DFT results

With r2SCAN+rVV10, we obtain for orthorhombic Ba2InScSe5 [Cmc21] a gap slope with pressure of -17.5 meV/GPa, a theoretical gap slope with log volume of 0.72 eV, a theoretical least direct gap slope with log volume of 0.66 eV and a hydrostatic bulk modulus of 41.4 GPa.
With DFT (r2SCAN), we obtain for hexagonal CaMg2O12S3 [P63/m] a gap slope with pressure of 144 meV/GPa, a theoretical gap slope with log volume of -4.57 eV and a hydrostatic bulk modulus of 31.6 GPa.
With r2SCAN+U, we obtain for orthorhombic potassium iron(II) fluoride (KFeF3) [Cmmm] a gap slope with pressure of 16.1 meV/GPa, a theoretical gap slope with log volume of -1.25 eV, a theoretical least direct gap slope with log volume of -1.19 eV, a log moment slope with log volume of 0.07 and a hydrostatic bulk modulus of 77.6 GPa.
With r2SCAN+U, we obtain for rhombohedral Cr2MnO6Sn [R3] a gap slope with pressure of 12.7 meV/GPa, a theoretical gap slope with log volume of -2.49 eV, a theoretical least direct gap slope with log volume of -0.11 eV, a log moment slope with log volume of 0.20 and a hydrostatic bulk modulus of 196 GPa.
With DFT (r2SCAN), we obtain for monoclinic Yb(CH3ON)2(HCO2)3 [C2] a gap slope with pressure of 80.6 meV/GPa, a theoretical gap slope with log volume of -3.09 eV, a theoretical least direct gap slope with log volume of -3.02 eV and a hydrostatic bulk modulus of 38.3 GPa.
Calculations on monoclinic Ag2Se4Sn3 [C2/m] with r2SCAN+rVV10 yield a gap slope with pressure of -101 meV/GPa, a theoretical gap slope with log volume of 4.09 eV, a theoretical least direct gap slope with log volume of 3.42 eV and a hydrostatic bulk modulus of 40.3 GPa.
With DFT (r2SCAN), we obtain for CuSO4·3H2O [Cc] a gap slope with pressure of -7.1 meV/GPa, a theoretical gap slope with log volume of 0.30 eV, a theoretical least direct gap slope with log volume of 0.27 eV, a log moment slope with log volume of 0.02 and a hydrostatic bulk modulus of 43.0 GPa.
With r2SCAN+rVV10, we obtain for Ba2SrSb2 [P-3m1] a gap slope with pressure of -75.4 meV/GPa, a theoretical gap slope with log volume of 2.23 eV and a hydrostatic bulk modulus of 29.5 GPa.
Calculations on monoclinic C15H12O2 [P21] with r2SCAN+rVV10 yield a gap slope with pressure of -120 meV/GPa, a theoretical gap slope with log volume of 1.47 eV, a theoretical least direct gap slope with log volume of 1.33 eV and a hydrostatic bulk modulus of 12.2 GPa.
Calculations on SrLaAuTe2S [Cmcm] with r2SCAN+rVV10 yield a gap slope with pressure of -27.6 meV/GPa, a theoretical gap slope with log volume of 1.37 eV, a theoretical least direct gap slope with log volume of 0.36 eV and a hydrostatic bulk modulus of 49.5 GPa.
Calculations on HfTe3O8 [Ia-3] with DFT (r2SCAN) yield a gap slope with pressure of -8.7 meV/GPa, a theoretical gap slope with log volume of 0.28 eV, a theoretical least direct gap slope with log volume of 0.28 eV and a hydrostatic bulk modulus of 32.6 GPa.
With DFT (r2SCAN), we obtain for TlIO3 [R3m] a gap slope with pressure of -68.9 meV/GPa, a theoretical gap slope with log volume of 1.77 eV, a theoretical least direct gap slope with log volume of 1.77 eV and a hydrostatic bulk modulus of 25.7 GPa.